{"formula": "ZnGaInO4", "sg": "P2/m", "case": "F–F defect pair (F_i–F_O), Ga and Zn ordered in rows, charge +1, spin 1/2, on the O site with 2 Ga and 2 Zn at a mean 1.99 Å, about C1 symmetry, nucleus: F with 1 Ga at 1.91 Å and 2 Zn at 1.95 to 2.07 Å, part of the defect, 2.33 Å from the atom with the most spin", "xc": "r²SCAN on HSE06 geometries", "remark": "in a test radical the isotropic part was over 25% off the all-electron value", "isotropic ¹⁹F hyperfine coupling constant [MHz]": 20.6, "¹⁹F axial hyperfine parameter (A∥ − a_iso)/2 [MHz]": 42.7}
{"formula": "alpha-quartz SiO2", "sg": "P3_221", "case": "H–Al defect pair (H_i–Al_Si), charge +1, spin 1/2, about C1 symmetry, nucleus: O with 1 Si at 1.61 Å and 1 Al at 1.69 Å, 2.65 Å from the atom with the most spin", "xc": "r²SCAN on HSE06 geometries", "remark": "HSE06, which gave the structure, may spread the hole too far; in a test radical the isotropic part was over 25% off the all-electron value", "isotropic part of the ¹⁷O hyperfine tensor [MHz]": -24.0, "¹⁷O dipolar hyperfine coupling T (A∥ = a_iso + 2T) [MHz]": -36.4}